| crystal | system | functional | result |
|---|---|---|---|
| second transition state in the aqueous cleavage of the Si-F bond of Si(OH)3-F by acid hydrolysis with H3O⁺ | 4 further explicit waters, etchant at 1 mol/L, associative path; at this point: Si-F breaks and 3 H transfers | B3LYP-D4/C-PCM | Si–F distance to the leaving group 2.248 Å; magnitude of the imaginary vibrational frequency 201 cm-1 |
| gas-phase reaction SiF2I2 + HI → SiFI3 + HF | - | ωB97X-D3(BJ) | d(Si-F) for the reacting bond of reactant 1 1.58 Å; Si–F Mayer bond order in the first reactant (reacting bond) 1.19; Hirshfeld atomic charge on silicon in reactant 1 0.39 e; internuclear distance of the reacting H–I bond in the second reactant 1.61 Å; Mayer's bond order for the reacting hydrogen-iodine bond in the second-listed reactant 0.99 |
| association complex formed by GaF3 and SiCl4 in the gas phase before they exchange ligands to yield GaClF2 and SiCl3F | calculated as a singlet | ωB97X-D3(BJ) | Si–F distance (bond formed in the reaction) 3.30 Å; Mayer bond order of the Si–F bond formed in the reaction 0.02 |
| the second transition state in the aqueous cleavage of the Si-F bond of Si(OH)3-F by water | 6 further explicit waters, in pure water, associative path; at this point: H transfer | B3LYP-D4/C-PCM | Si–F distance to the leaving group 1.730 Å; magnitude of the imaginary vibrational frequency 528 cm-1 |
| gas-phase reaction SiF4 + HN(CH3)2 → SiF3N(CH3)2 + HF | - | ωB97X-D3(BJ) | d(Si-F) for the reacting bond of reactant 1 1.57 Å; Si–F Mayer bond order in the first reactant (reacting bond) 1.20; Hirshfeld atomic charge on silicon in reactant 1 0.69 e; internuclear distance of the reacting H–N bond in the second reactant 1.01 Å; Mayer's bond order for the reacting hydrogen-nitrogen bond in the second-listed reactant 0.98 |